{"compound": "Au2Se", "space_group": "Pn-3m", "method": "DFT-r2SCAN", "E_f [eV per atom]": 0.00}
{"compound": "tetragonal LaOCl", "space_group": "P4/nmm", "expt.": "formation enthalpy = -243.8 kcal/mol (298 K)", "method": "r²SCAN+D4", "E_f [eV per atom]": -3.58}